DFT results

compound	space group	system	theory	remark	result	expt.
SrCuAsF	P4/nmm, #129	-	HSE	-	density of states within about 0.2 eV of the Fermi energy 0.296 states/eV per atom	-
In2Sn	P6_3/mmc, #194	-	GGA-PBEsol	-	density of states within about 0.2 eV of the Fermi energy 0.471 states/eV per atom	-
NbNi2	P6/mmm, #191	at the lattice parameters of MoNi2	LDA	-	density of states within about 0.2 eV of the Fermi energy 1.184 states/eV per atom; average Fermi velocity 3.570 10⁵ m/s; largest atomic spin magnetic moment 0.000 μ_B	-
LaNi3Cu2	P6/mmm, #191	+2.4% isotropic strain within the (0001) plane	LDA	-	density of states within about 0.2 eV of the Fermi energy 0.570 states/eV per atom	-
PtZnAg2	P4mm, #99	at the lattice parameters of PtAuAg2	GGA-PBEsol	-	density of states within about 0.2 eV of the Fermi energy 0.290 states/eV per atom; average Fermi velocity 10.19 10⁵ m/s; Drude plasma energy ħω_p averaged over directions 7.230 eV; in-plane Drude plasma frequency 7.232 eV; bare c-axis plasma frequency ω_p,c 7.228 eV; direction-averaged ρλ 10.05 10⁻¹⁶ Ω m²	-
omega-Fe	-	-	r2SCAN-L	-	density of states within about 0.2 eV of the Fermi energy 0.866 states/eV per atom; average Fermi velocity 3.245 10⁵ m/s; spin polarization near E_F -51.21 %; largest atomic spin magnetic moment 2.704 μ_B	Fe (fcc, Fm-3m): ordered moment = 0.7 μB (for Fe, metastable fcc phase)
Mo4ZrN4	I4/m	-	TM	-	density of states within about 0.2 eV of the Fermi energy 0.466 states/eV per atom	-
ScZnGaIn	Pmmm, #47	-	GGA-PBEsol	-	density of states within about 0.2 eV of the Fermi energy 0.313 states/eV per atom; average Fermi velocity 7.767 10⁵ m/s; polycrystalline shear modulus in the Voigt-Reuss-Hill approximation 53.60 GPa; Young's modulus (Voigt–Reuss–Hill average) 132.0 GPa; Drude plasma energy ħω_p averaged over directions 5.515 eV; direction-averaged ρλ 14.04 10⁻¹⁶ Ω m²	-
ordered Zr0.5Ti0.5Se2	P2/m, #10	+3% (100) biaxial strain, out-of-plane dimension fixed	optB88-vdW	doubtful: the average over energy may be far from the value at the Fermi level itself, and can even change the other way	density of states within about 0.2 eV of the Fermi energy 0.221 states/eV per atom	-
CaPt3Si	I4mm, #107	-	r²SCAN	-	density of states within about 0.2 eV of the Fermi energy 0.232 states/eV per atom; Drude plasma energy ħω_p averaged over directions 3.228 eV; in-plane Drude plasma frequency 3.176 eV; bare c-axis plasma frequency ω_p,c 3.328 eV; direction-averaged ρλ 30.95 10⁻¹⁶ Ω m²; ρ_0λ within the basal plane 29.81 10⁻¹⁶ Ω m²	-
ZrNi4Ag	F-43m, #216	+2.4% isotropic strain within the (001) plane	MN12-SX	-	density of states within about 0.2 eV of the Fermi energy 0.326 states/eV per atom	-
Ti2ZnGa3	R-3m, #166	at the lattice parameters of Zr2ZnGa3	HSE12s+SOC	-	density of states within about 0.2 eV of the Fermi energy 0.474 states/eV per atom	-
HfVTi2N4	Pmmm, #47	-	BLYP	-	density of states within about 0.2 eV of the Fermi energy 0.482 states/eV per atom	-
InSb3P2As2	Cm, #8	at the lattice parameters of InGa3P2As2	rev-vdW-DF2	-	density of states within about 0.2 eV of the Fermi energy 0.380 states/eV per atom	-
Zr2RuSi2	Immm	-	LDA	-	density of states within about 0.2 eV of the Fermi energy 0.583 states/eV per atom	-
YNi2Al	P6_3/mmc, #194	at the lattice parameters of ScNi2Al	PBEsol+SOC	-	density of states within about 0.2 eV of the Fermi energy 0.555 states/eV per atom	-